Simulation summary

Formula & Symmetry & Theory & Shear modulus [GPa] & Young's modulus [GPa] & Poisson ratio & Density [g/cm³] & Hydrostatic bulk modulus [GPa] & Universal anisotropy index & expt. \\
\hline
CuAgAu2 & P4/mmm & r2SCAN & 28.1 & 79.1 & 0.41 & 14.7 & 140 & 1.9 & - \\
Y2MgIn & Fm-3m & r2SCAN & 32.0 & 80.6 & 0.26 & 4.95 & 55.3 & 3.3 & - \\
Se$_{4}$Ta$_{4}$Te$_{4}$Zn & No. 216 & r2SCAN+rVV10 & 36.9 & 93.8 & 0.27 & 8.35 & 68.2 & 0.22 & - \\
Ge$_{4}$Ir$_{4}$Sr$_{3}$ & No. 217 & r2SCAN & 49.2 & 130 & 0.32 & 9.58 & 122 & 0.05 & - \\
TiAl3-type Pd3In & I4/mmm & r2SCAN & 48.1 & 131 & 0.36 & 11.3 & 161 & 1.6 & - \\
AlBa$_{2}$LiS$_{4}$ & No. 11 & r2SCAN+rVV10 & 24.6 & 63.1 & 0.28 & 3.69 & 47.6 & 1.0 & - \\
Na$_{2}$Te & No. 225 & r2SCAN+rVV10 & 12.4 & 31.3 & 0.26 & 3.04 & 21.5 & 0.02 & density 2.9 g/cm³ \\
CaAu4As2 & R-3m & r2SCAN & 12.6 & 35.9 & 0.42 & 11.6 & 70.5 & 2.5 & - \\